DFT results

When HfMoS₄ in Pm (+2% biaxial strain in the (001) plane, other dimensions held) is calculated with DFT (PBE), the density of states within about 0.2 eV of the Fermi energy is 0.567 states/eV per atom.

We ran DFT (PBEsol) on orthorhombic iron tetraboride (+3% biaxial strain in the (010) plane) and found that its density of states within about 0.2 eV of the Fermi energy is 0.317 states/eV per atom, its ΔE vs. the undeformed cell is 21.14 meV per atom and its average in-plane stress (tensile positive) is 15.45 GPa.

We ran PBE0 on ordered CuScS₁.₅Se₀.₅ in C2 and found that its theoretical lowest direct bandgap is 3.085 eV.

We ran SevenNet-l3i5 (machine-learned potential) on Sr₃NbZr₂O₉ in P4/mmm and found that its ΔHf is -3.03 eV atom⁻¹.